r²SCAN+rVV10 with HSE06 band edges predicts that Zr substituting for Y in orthorhombic barium yttrium silver telluride (BaYAgTe3) (Cmcm) (remark: further charges may be stable) has a (+/0) thermodynamic transition level above the valence band edge of 0.84 eV and a (+/0) thermodynamic transition level below the conduction band edge of 0.52 eV. DFT-r2SCAN predicts that the (100) face of monoclinic Ca2O2Sb2Se3 (C2/m) (outermost layer half a layer of Se, subsurface Ca) has a surface formation energy of 0.31 J/m². r²SCAN+rVV10 with HSE06 band edges gives N substituting for O in monoclinic bismuth copper oxide (BiCuO2) (P2_1/m) (Wyckoff position 2e (0.8, 0.25, 0.92), at the chemical potential limit most favorable to the defect) a formation energy at the VBM for charge state +1 of 4.27 eV, a formation energy at the VBM for charge state 0 of 3.79 eV and a formation energy at the VBM for charge state -1 of 3.89 eV. PBE0 predicts that a pair made of Zr substituting for Si and the Cu interstitial in α-quartz silicon dioxide (P3_221) has a binding energy (energy released on pairing) for Zr_Si^× + Cu_i^•• → (Zr_Si-Cu_i)^•• of 0.47 eV and a binding energy (energy released on pairing) for Zr_Si^× + Cu_i^• → (Zr_Si-Cu_i)^• of 0.37 eV. r²SCAN+rVV10 gives monoclinic MnS4Te (P2/m) an electron affinity (EA) of a single layer of 5.33 eV, an overall nucleus-to-nucleus thickness of the 2D sheet of 2.88 Å, a strain ε of the layer when freed from the bulk of -0.3 %, an interlayer spacing in the crystal of 5.66 Å and a nearest atom-pair distance across the interlayer gap of 3.44 Å. r²SCAN with HSE06 band edges gives antisite Ga on the Se sublattice in monoclinic digallium triselenide (crystallographic site 4a located at 0.13, 0.41, 0.36) (remark: further charges may be stable) a (3+/+) thermodynamic transition level above the valence band edge of 0.15 eV, a (3+/+) thermodynamic transition level below the conduction band edge of 1.96 eV, a (+/0) thermodynamic transition level above the valence band edge of 1.26 eV, a (+/0) thermodynamic transition level below the conduction band edge of 0.85 eV, a (0/-) thermodynamic transition level above the valence band edge of 1.47 eV and a (0/-) thermodynamic transition level below the conduction band edge of 0.64 eV. DFT-r2SCAN predicts that the (100) face of tetragonal calcium magnesium iridium germanide (Ca2MgIr4Ge3) (P-4m2) (outermost layer CaIr2Ge2, subsurface CaMgIr2Ge) has an E_vac − E_F of 4.07 eV. r²SCAN+rVV10 with HSE06 band edges gives N substituting for S in beta-gallium(II) sulfide (growth conditions most conducive to defect formation) a formation energy at the VBM for charge state 0 of 2.10 eV and a formation energy at the VBM for charge state -1 of 2.72 eV. DFT-r2SCAN gives the (001) surface of LiTaO3 (Pnma) (ending in O (out of 3 O) over half a plane of Li, Ta, 3 O, 2 O (out of 3 O) and Ta, from the bulk band edges) an EA of 5.61 eV. DFT-r2SCAN predicts that a pair made of Ge substituting for Al and S substituting for N in wurtzite aluminum nitride (P6_3mc) has a binding energy (energy released on pairing) for Ge_Al^• + S_N^• → (Ge_Al-S_N)^•• of -0.64 eV, a binding energy (energy released on pairing) for Ge_Al′ + S_N^• → (Ge_Al-S_N)^× of 1.14 eV and a binding energy (energy released on pairing) for Ge_Al′ + S_N^× → (Ge_Al-S_N)′ of 1.12 eV. r²SCAN+rVV10 with HSE06 band edges predicts that a C vacancy in triclinic C16H17N3O4 (P-1) (Wyckoff 2i, x = 0.45, y = 0.74, z = 0.24, at equilibrium with the decomposition phases) has a formation energy at the VBM for charge state 0 of 0.14 eV. DFT-HSE06 predicts that N substituting for S in molybdenite (molybdenum(IV) sulfide) (P6_3/mmc) has a (0/-) thermodynamic transition level above the valence band edge of 0.28 eV and a (0/-) thermodynamic transition level below the conduction band edge of 1.16 eV. DFT-HSE06 predicts that the (001) face of tetragonal strontium yttrium tantalate (Sr2YTaO6) (I4/m) (outermost layer O, subsurface 2 Sr, from the bulk band edges) has an EA of -0.18 eV. DFT-HSE06 predicts that a pair made of F substituting for O and S substituting for O in monoclinic hafnium dioxide (P2_1/c) (remark: F_O–S_O(+7) is lower with its parts further apart; F_O–S_O(+7) may not be converged; a level of F_O–S_O may be missing; shallow levels aren't counted) has a maximum stable defect charge q of 7 e. r²SCAN+rVV10 gives rhombohedral ordered BaGa0.5Al0.5 (R3m) an exfoliation energy normalised by in-plane area of 41.8 meV/Å², an E_exf of 181 meV per atom, a Fermi-level DOS of the isolated layer of 1.33 per eV per atom, a single-layer work function Φ of 2.70 eV and an overall nucleus-to-nucleus thickness of the 2D sheet of 4.72 Å. DFT-r2SCAN gives the (001) face of orthorhombic hafnium copper silicide (Hf2CuSi4) (Cmcm) (outermost layer Hf2CuSi4, subsurface Hf2CuSi4) an E_vac − E_F of 4.41 eV.